Simulation summary

PBE+D3(BJ) gives rhombohedral Mo1 S2 Se2 W1 in R3m a cell volume per atom of 19 Å3/atom.
PET-OMat-S (machine-learned potential) gives monoclinic Au2 In1 Pd1 Sn4 in P2/m a cell volume per atom of 25 Å3/atom.